First-principles data

- SiGe cluster model Ge(SiH<sub>3</sub>)F<sub>2</sub>-H undergoing Ge-H oxidation by aqueous HO<sub>2</sub>⁻, with 3 extra water molecules treated explicitly, 1 mol L⁻¹ etchant, oxidation via a multistep mechanism: ωB97M-V/SMD//B3LYP-D4 (remark: this method missed its lab check; no saddle was found, so a constrained structure stands in for it) electronic energy of TS1 (Ge–O bond formation) relative to the isolated reactants -31.9 kJ mol⁻¹
- cubic diamond (C), substitutional Ru (Ru<sub>C</sub>), neutral, defect concentration 1 × 10²⁰ cm⁻³: PBEsol (partly with r2SCAN force constants) + T-matrix and Boltzmann transport (remark: the same calculation in r2SCAN missed its lab check; from a small supercell, whose images affect the defect strongly) mean defect-induced phonon scattering rate at 4 THz 7.7 ns⁻¹, mean defect-induced phonon scattering rate at 6 THz 1000 ns⁻¹, mean defect-induced phonon scattering rate at 8 THz 95 ns⁻¹, mean defect-induced phonon scattering rate at 12 THz 48 ns⁻¹, mean defect-induced phonon scattering rate at 16 THz 110 ns⁻¹, mean defect-induced phonon scattering rate at 24 THz 100 ns⁻¹
- the reaction MoO2Br2* + Al* → MoO2Br* + AlBr* on Mo(321): harmonic transition-state theory on RPBE//rev-vdW-DF2 (remark: the barrier may be too low, as DFT didn't follow the whole path) common logarithm of the rate constant of the forward reaction in s⁻¹ per site, at 200 °C and unit coverages 6.8, common logarithm of the rate constant of the forward reaction in s⁻¹ per site, at 300 °C and unit coverages 7.9, common logarithm of the rate constant of the forward reaction in s⁻¹ per site, at 400 °C and unit coverages 8.6, log10 of the site-normalized backward rate constant in s⁻¹ at unit coverages, 300 °C 5.7
- LuNiAl (P-62m, hexagonal), structure optimized with r2SCAN: HSE06 + Boltzmann transport with a constant mean free path (remark: the same calculation in r2SCAN missed its lab check; a component's sign depends on the scattering that is assumed; so anisotropic that a polycrystal's value can lie far from the mean) initial slope dρ_H/dB of the ordinary Hall resistivity for B ∥ a at 295 K (negative if electron-like) 1.05 ×10⁻¹⁰ m³/C, 295 K low-field ordinary Hall coefficient (B along c, electrons negative, holes positive) 1.07 ×10⁻¹⁰ m³/C, ordinary Hall coefficient R<sub>0</sub> in the weak-field limit at 295 K, averaged over directions (negative for electron-like carriers) 1.06 ×10⁻¹⁰ m³/C
- (0001)-oriented β-Si<sub>3</sub>N<sub>4</sub> with surface concentrations of 6.0 × 10¹⁴ NH<sub>2</sub>/cm² and 6.0 × 10¹⁴ NH/cm², adsorbed product of the step N-H* + Si2Cl6 → N-Si(SiCl3)Cl2* + HCl (SiCl3 = trichlorosilyl), at a coverage of 0.67/nm²: r2SCAN on r2SCAN+rVV10 geometries (remark: the product may have lower forms) vacuum-level shift upon adsorption (vs. the adsorbate-free surface) 0.73 eV
- SiH<sub>2</sub>Cl(a) → SiHCl(a) + H(a) on NiSi(111)-Ni/Si: rev-vdW-DF2 breaking Si-H bond distance at the TS 2.12 Å, magnitude of the imaginary frequency at the transition state in the rigid-slab approximation 684 cm^-1, q<sub>ads</sub>(TS), net Bader charge -0.04 e, zero-point energy contribution to the forward activation barrier -0.07 eV
- amorphous InGaZnO4 of low density (5.53 g/cm³), In atom (bonded to 5 O; 3.78 Å from the defect) at an O vacancy (charge +2; the missing O was bonded to 2 Ga and 1 Zn; nearest metals Ga at 1.8 Å, Zn at 2.0 Å, Ga at 2.1 Å, Ga at 3.3 Å and Ga at 3.7 Å): r2SCAN (remark: such values missed their lab check, which had only other elements; a learned potential made the glass) ¹¹⁵In quadrupolar coupling constant C_Q 333 MHz, quadrupolar asymmetry parameter η<sub>Q</sub> 0.24
- aqueous cleavage of the Si-O bond of SiF-O at a corner of the cage Si4O6, whose other corners bear H (a cluster model of SiO2) by water, extra explicit H2O: 3, medium: pure water, mechanism: associative: LC-ωPBE-D3(BJ)/SMD//B3LYP-D4 (remark: this method missed its lab check; the change with temperature is unreliable) log₁₀(k<sub>TST</sub>/s⁻¹) per bond (pure H₂O, 80 °C) 6.9, log₁₀(k<sub>TST</sub>/s⁻¹) per bond (pure H₂O, 160 °C) 6.6
- the reaction MoBr* → Mo* + Br* on Si-terminated tetragonal MoSi2(112) precovered with 12.1 O per nm², 1.24 nm² cell: r2SCAN+rVV10//rev-vdW-DF2 (remark: the same calculation in rev-vdW-DF2 missed its lab check on clean surfaces' barriers; the layer has a lower arrangement that the search missed; the surface itself rearranges; the layer rearranges into a higher form than its reference, and a lower one may exist; may include a further rebuilding of the surface) transition-state energy relative to that on the clean surface, both referenced to the gas phase 0.59 eV
- Al(CH₃)Cl₂* → AlCl₂* + CH₃* on Co(0001): RPBE//rev-vdW-DF2 (remark: no saddle, as the path falls straight to the products; a reactant or product has no intact minimum) maximum energy along the proposed reaction path, relative to the gas-phase reactant -0.03 eV
- amorphous HfO<sub>2</sub> with 6.7×10¹⁴ OH/cm², reaction OH* + PhPO3H2 → C6H6O3P* + H2O (PhPO3H2 = phenylphosphonic acid), 1.19 nm² slab cell, gas phase at 10 Pa: transition-state theory on ωB97M-V//r2SCAN+rVV10 (remark: r2SCAN+rVV10 missed its lab check on sticking probabilities; no saddle was found; one patch of a glass that a learned potential made; other bonds change too; with estimated vibrations) log10(net TOF / s⁻¹) at 150 °C, without competing reactions 4.3, log10(net TOF / s⁻¹) at 250 °C, without competing reactions 4.1, log10(net TOF / s⁻¹) at 350 °C, without competing reactions 2.6, log10(net TOF / s⁻¹) at 450 °C, without competing reactions 2.4
- monoclinic ZrO2 (P21/c), N on O's site next to interstitial H, charge +2, at a 3-fold site of O, C1 symmetry, local vibrational mode: the highest of 3, mainly a stretch of N-H: r2SCAN H→D isotope shift of the defect's harmonic vibrational frequency -913.4 cm^-1, harmonic isotopic frequency ratio ω_H/ω<sub>D</sub> (D substituted for the H atom of the defect) 1.369, harmonic ¹⁴N → ¹⁵N isotope shift for the defect N atom -7.4 cm^-1
- gaseous ReI⁻, sextet, anion of: rhenium monoiodide: ωB97X-D3(BJ) r(Re-I) 2.759 Å
- polar orthorhombic Hf<sub>0.5</sub>Zr<sub>0.5</sub>O<sub>2</sub> (space group 29) with a cation-site Ti fraction of 6.25%, (001) film, -2% biaxial strain, one Hf<sub>15</sub>Zr<sub>15</sub>Ti<sub>2</sub>O<sub>64</sub> SQS, lowest-barrier unconstrained switching path found, 32 f.u.: LDA (remark: not checked against measurements; the path passes a structure below both polar states) polarization switching barrier 30.5 meV per formula unit
- V_O with 2 added H near the a-SiO<sub>2</sub>/a-InGaZnO<sub>4</sub> interface, in the amorphous SiO<sub>2</sub>, 5.6 Å away from interface 1: TASK (remark: one site in one model; one charge is only metastable; the passivant doesn't stay bonded at the defect; includes a wider rearrangement of the stack; an unsure charge correction; the same calculation in HSE06 missed its lab check) +4/+3 trap level above the valence band edge of amorphous InGaZnO<sub>4</sub> 3.33 eV
- free-standing (-111) slab of monoclinic (P21/c) ZrO<sub>2</sub> with 6 cation layers, Gd-doped in the top cation layer, 2 Gd on Zr sites and 1 oxygen vacancy per 44 Å², unpassivated: LDA on r2SCAN+rVV10 geometries (remark: the same calculation in r2SCAN+rVV10 missed its lab check) energy change on dopant segregation from the film center (negative if energetically preferred) -1.023 eV per Gd
- the gas-phase ion-pair formation e⁻ + SnH3Et → SnH3⁻ + C2H5⁺ + e⁻: r2SCAN-D4//ωB97X-D3(BJ) (remark: not checked against measurements) thermodynamic threshold energy at 0 K 8.88 eV
- RhCl(PF3)2 on Si/Rh(111) at an Si precoverage of 10.2 atoms/nm², lateral cell area: 1.57 nm²: optB88-vdW//rev-vdW-DF2 (remark: the same calculation in rev-vdW-DF2 missed its lab check on clean surfaces; an adsorbed state may be short-lived; it may split as it lands) E<sub>ad</sub> (negative = bound) -3.86 eV
- clean W(110) surface, tetraisopropoxohafnium adsorbed on a full inhibitor layer of acetic acid (bound by AcOH → C2H3O2* + ½ H2; 7.4 per nm²), less one molecule per cell,, surface cell area 1.48 nm²: r2SCAN+rVV10 closest-contact distance r<sub>min</sub> from adsorbate H to inhibitor H 2.03 Å, elevation of the precursor's Hf above the highest non-hydrogen atom of the undisturbed layer 3.8 Å, net charge of the adsorbed molecule by Bader charge analysis 0.00 e
- the reaction SiBr* + H* → HBr* + Si* on Si-terminated Mo3Si(110): rev-vdW-DF2 (remark: not checked against measurements) reaction energy at infinite separation of the adsorbed species 0.71 eV
- gas-phase ion-pair formation e⁻ + GaCl(OMe) → Ga(OMe)⁺ + Cl⁻ + e⁻: r2SCAN-D4//ωB97X-D3(BJ) (remark: not checked against measurements) thermodynamic threshold energy at 0 K 7.74 eV
- gaseous Mo(OEt)⁻, quintet, anion of: ethoxomolybdenum: PBE0-D3(BJ)//ωB97X-D3(BJ) electronic energy of the S = 3 state relative to the S = 2 state 0.03 eV
- La<sub>5</sub>Cu<sub>4</sub>P<sub>4</sub>O<sub>4</sub>Cl<sub>2</sub> (I4/mmm, tetragonal), structure optimized with r2SCAN: r2SCAN+SOC areal ballistic conductance for transport normal to the (001) plane 0.00180 ×10¹⁵ S/m², areal ballistic conductance for transport normal to the (100) plane 0.189 ×10¹⁵ S/m², areal ballistic conductance for transport normal to the (110) plane 0.164 ×10¹⁵ S/m², areal ballistic conductance for transport normal to the (101) plane 0.188 ×10¹⁵ S/m², areal ballistic conductance for transport normal to the (111) plane 0.164 ×10¹⁵ S/m²
- Si<sub>36</sub>F<sub>8</sub>O<sub>68</sub> model of FSG (SiOF) containing 7 atom % F, reaction Si-F + HF → Si-F + HF of one molecule with one Si-F bond, at one Si–F bond of length 1.59 Å chosen for an energetically low product, with nearest neighbours 1 F and 3 O for the attacked atom and 1 Si for the leaving atom: r2SCAN on r2SCAN+rVV10 geometries (remark: not checked against measurements; the glass is a bond-switching model) energy of the pre-reaction complex relative to the gas-phase molecule and the bare glass -0.33 eV
- gas-phase dissociative ionization e⁻ + Ga(C5Me5)Me2 → GaMe2 + C5Me5⁺ + 2 e⁻: PBE0-D3(BJ)//ωB97X-D3(BJ) (remark: not checked against measurements) thermodynamic threshold energy at 0 K 9.29 eV
- ZnO (wurtzite), Ca content 25% of cation sites, (0001) epitaxial film, -3% biaxial strain, alloy modeled by one Zn<sub>36</sub>Ca<sub>12</sub>O<sub>48</sub> SQS: LDA (remark: not checked against measurements) static dielectric constant perpendicular to c at fixed strain 8.48, static dielectric tensor component ε<sub>33</sub> at fixed strain 9.34
- gas-phase ion-pair formation e⁻ + Mo(NtBu)(NH2) → Mo(NtBu)⁺ + NH2⁻ + e⁻: PBE0-D3(BJ)//ωB97X-D3(BJ) (remark: not checked against measurements) thermodynamic threshold energy at 0 K 9.30 eV
- ScAl<sub>7</sub>N<sub>8</sub> (Cm, monoclinic), Cr replacing Al (Cr<sub>Al</sub>), atomically ordered alloy, substitution at the 2a Wyckoff site, 4 neighbouring N atoms, average site–N distance 1.91 Å: HSE06 (remark: this method missed its lab check) most positive stable charge state 2 e, minimum stable charge state -2 e
- Si-I, Zn–As defect pair (Zn<sub>Si</sub>–As<sub>Si</sub>), charge +1, spin 1, about C3v symmetry, nucleus: Zn with 3 Si at 2.43 to 2.44 Å and 1 As at 2.44 Å, part of the defect and with the most spin: PBEsol on HSE06 geometries (remark: the ground state is unsure; probably depends on the cell's size; the isotropic part lacks core polarization) isotropic hyperfine coupling constant of ⁶⁷Zn -5.35 MHz, axial hyperfine parameter b(⁶⁷Zn) (where A∥ = a + 2b) -3.37 MHz
- solid Hf(C11H19NSi)Cl2 (C11H19NSi has SMILES CC(C)(C)[N-][Si](C)(C)c1ccc[cH-]1), hypothetical molecular crystal isostructural with the Ti analogue, space group P-1, 2 f.u. per primitive cell, ordered approximation to a disordered crystal: rev-vdW-DF2 density 1.938 g/cc
- (101) face of alpha-cristobalite SiO<sub>2</sub> with 2.4 O-bound trimethylsilyl groups and 2.4 OH groups per square nanometre, Ta atom (bonded to 5 Cl, and to O of the surface) of intact adsorbed TaCl5, at a coverage of 0.61/nm²: r2SCAN+rVV10 (remark: one of several forms of this termination) smallest bond length d(Ta–Cl) 2.26 Å, longest Ta–Cl bond 2.36 Å, Ta–O bond length to the surface 2.28 Å, z coordinate relative to the highest non-hydrogen atom of the slab without adsorbate -1.2 Å
- TaI<sub>5</sub>(g) + 13/12 Si<sub>3</sub>H<sub>8</sub>(g) → TaSi<sub>2</sub>(s) + 5/4 SiI<sub>4</sub>(g) + 13/3 H<sub>2</sub>(g): ωB97M-V with measured sublimation enthalpies and rev-vdW-DF2's formation energy of the solid (remark: this method missed its lab check) reaction enthalpy ΔH at T = 298 K -2.86 eV